| crystal | case | functional | remark | result |
|---|---|---|---|---|
| 3C-SiC | P_C center, defect charge of +1 | DFT (r2SCAN) | - | distance from P to Si (the 4 nearest Si) 2.14 Å; stretching force constant between P and Si (the 4 nearest Si) 14.3 eV/Å² |
| amorphous indium gallium zinc oxide with an atomic ratio of In:Ga:Zn = 1:2:1 | Zn atom (with a share of the trapped electrons; neighbours O at 1.97, 2.02 and 2.22 Å; nearest metal Ga at 2.44 Å; 2.02 Å from the defect) at an O vacancy holding one H (charge -1; as H on metal; the missing O was bonded to 3 Ga; nearest metals Ga at 1.4 Å, Zn at 2.0 Å, Ga at 2.3 Å, Zn at 3.0 Å and Ga at 3.2 Å) | DFT (r2SCAN) | not checked against measurements; a learned potential made the glass; metals trap two of the electrons, and in HSE06 such forms are almost never as stable as charge +1; without the cell's charged background, about 0.2 eV higher per unit of positive charge; with the core hole its sign may differ | initial-state Zn 1s binding-energy shift (relative to its element's mean in the defect-free film) 0.74 eV; initial-state Zn 1s binding-energy shift (relative to the same atom without the defect) 0.82 eV |
| the aqueous cleavage of the Si-N bond of Si(NH2)3-NHSiH3 (a cluster model of silicon nitride) by HF with acetic acid | 3 further explicit waters, etchant at 1 mol/L, its parts already together, associative path | PBE0-D3(BJ)/SMD//B3LYP-D4 | this method missed its lab check; probably overstates the barrier, as another protonated group would leave first; ωB97M-V's Si-N barriers are far below those from measured etch rates | Gibbs energy barrier at 25 °C (largest rise from the reactants or any minimum reached first) 31.3 kJ/mol; log10 of the Eyring rate per bond in s⁻¹ (25 °C, 1 mol/L of preassociated etchant) 7.3 |
| reaction 3/2 MoSi2(s) + MoF6(g) → 1/2 Mo5Si3(s) + 3/2 SiF4(g) | - | r²SCAN+rVV10//rev-vdW-DF2 | this method missed its lab check, putting depositions too far uphill | electronic reaction energy -5.92 eV; reaction free energy with each gas at 1 bar (200 °C) -6.27 eV; reaction free energy with each gas at 1 bar (300 °C) -6.35 eV; reaction free energy with each gas at 1 bar (400 °C) -6.42 eV |
| bare Ru(0001) | reaction [C2H3O2]* + HfCl4 → Cl* + [C2H3O2]HfCl3* at a full inhibitor layer of acetic acid (bound by AcOH → C2H3O2* + ½ H2; 7.6 per nm²), 1.57 nm² cell, gas at 10 Pa | transition-state theory on optB88-vdW//r²SCAN+rVV10 | not checked against measurements; with estimated vibrations | Arrhenius activation energy of the reaction from the adsorbed state (250 °C) 1.55 eV; log10 of the rate constant of the reaction from the adsorbed state in s⁻¹ (250 °C) -3.0; log10 of the reaction probability per collision (250 °C) -16.0 |
| gas-phase dissociation Ru(NH3)⁻ (in loosely held pieces) → Ru⁻ + NH3 | - | ωB97M-V//ωB97X-D3(BJ) | not checked against measurements; an atom's spin-orbit lowering may be too small | dissociation energy at 0 K 0.22 eV |
| amorphous indium gallium zinc oxide with an atomic ratio of In:Ga:Zn = 1:3:2 | Ga atom (bonded to 4 O; 3.00 Å from the defect) at interstitial H (charge +1; as a hydroxyl; nearest metals Ga at 2.4 Å, In at 2.7 Å, In at 2.7 Å, Ga at 3.0 Å and Zn at 3.3 Å) | DFT (r2SCAN) | such values missed their lab check; a learned potential made the glass | quadrupole coupling C_Q of ⁷¹Ga -7.2 MHz; field-gradient asymmetry η 0.87 |
| amorphous indium gallium zinc oxide with an atomic ratio of In:Ga:Zn = 1:1:2 | Zn atom (neighbours O at 1.88, 1.92 and 1.97 Å; nearest metal In at 3.00 Å; 2.42 Å from the defect) at an O vacancy (charge +1; the missing O was bonded to 1 In and 2 Zn; nearest metals Zn at 1.9 Å, In at 2.0 Å, Zn at 2.4 Å, Zn at 2.8 Å and In at 3.4 Å) | LAK on r²SCAN geometries | a learned potential made the glass; this form is never the stable one in HSE06 | net s spin on the atom (in its PAW sphere) 0.003 electrons; net p spin on the atom (in its PAW sphere) 0.006 electrons; net d spin on the atom (in its PAW sphere) 0.009 electrons |
| breaking of the silicon–silicon bond in SiH(SiH3)2-SiH3 (a molecular model of silicon) by the F⁻ anion with the NH4⁺ cation in water | associative mechanism, 3 additional explicit waters, preformed etchant complex at 1 mol/L | ωB97M-V/C-PCM//B3LYP-D4 | this method missed its lab check | Gibbs energy barrier at 25 °C (largest rise from the reactants or any minimum reached first) 119.5 kJ/mol; log10 of the Eyring rate per bond in s⁻¹ (25 °C, 1 mol/L of preassociated etchant) -8.1 |
| interstitial O in the subsurface of Al-terminated Al3Ta(110) | oxygen overlayer of 10.0 atoms/nm² (7 per cell), most loosely bound atom at its most stable interstitial site within a depth of 2.15 Å, others left adsorbed | r²SCAN+rVV10 on rescaled rev-vdW-DF2 geometries | the same calculation in rev-vdW-DF2 missed its lab check on pure metals; metastable, as a structure with another adatom moved lies over 1 eV lower; reference state: metastable, as a structure with one of the layer's atoms under the surface lies lower | energy relative to O on the surface 0.04 eV |
| reaction Ni(CH2CHCH2)(Cp)* → Ni(Cp)* + CH2CHCH2* on Ni-terminated δ-Ni2Si(100) (axes b < a < c) | - | RPBE//rev-vdW-DF2 | this method puts whole depositions too far uphill | reaction energy (each species adsorbed separately) -0.64 eV |
| reaction Ru(chd)(CO)3* → Ru(chd)(CO)2* + CO* on Ru/Si-terminated CsCl-type RuSi(110) | chd: 1,3-cyclohexadiene | rev-vdW-DF2 | this method missed its lab check; DFT didn't follow the whole path; the saddle is mainly another motion than the bond's breaking | activation barrier from the adsorbed reactant 0.20 eV; energy of the transition state relative to the gas-phase reactant -0.43 eV |